Computed values

crystal & system & method & remark & share of the valence band maximum on layer 6 from the bottom [%] & conduction band minimum relative to the vacuum above (at K) [eV] & share of the conduction band minimum on layer 1 from the bottom [%] & share of the conduction band minimum on layer 2 from the bottom [%] & share of the conduction band minimum on layer 3 from the bottom [%] & share of the conduction band minimum on layer 4 from the bottom [%] \\
\hline
a 6-layer stack of MoS2 in AbA BcB CaC AbA CaC BcB stacking & sites lettered from the bottom, anions in capitals & r2SCAN+rVV10 & not checked against measurements & 3 & -4.440 & 100 & 0.00 & 0.00 & 0.00 \\